DFT results

a shorted capacitor of polar (Pca21) Hf0.5Zr0.5O2 (111) between Pt(111) electrodes, 6 cation planes thick, ordered alloy, fcc Pt strained to fit the film, abrupt single-domain model, polarization counted from cubic fluorite, with Ta in place of all the outermost cations and 1/2 O added for each outermost cation at its top interface, polarized toward the top interface, at the interface that the polarization points away from
functional: r²SCAN+rVV10
remark: not checked against measurements; an electrode reconstructed
areal density of contacts from the film's O to the electrode's Pt: 6.6 per nm²
shortest length of contacts from the film's O to the electrode's Pt: 2.02 Å
mean length of contacts from the film's O to the electrode's Pt: 2.12 Å
areal density of contacts from the film's Hf to the electrode's Pt: 13.3 per nm²
shortest length of contacts from the film's Hf to the electrode's Pt: 3.03 Å
mean length of contacts from the film's Hf to the electrode's Pt: 3.44 Å